DFT results

formula & space group & theory & ΔG_OH* [eV] \\
\hline
Fe$_{2}$P$_{2}$O$_{7}$ & P2$_{1}$/c, #14 & r²SCAN+U & 0.78 \\